Calculations on CsNaMgSe2 (I-4m2) with PBEsol yield a refractive index at 193 nm of 1.843, a k at 193 nm of 1.626, a directionally averaged long-wavelength refractive index of 2.103 and a ne − no of -0.065.
Calculations on Li2TiTeO6 (Fm-3m) with PBEsol yield a refractive index at 193 nm of 1.665, a k at 193 nm of 0.646, a directionally averaged long-wavelength refractive index of 2.235 and a ne − no of 0.000.